Computed values

La3SbBiAs (C2/c), at 1.5 GPa by GAM -> calculated band gap E_g 0.00 eV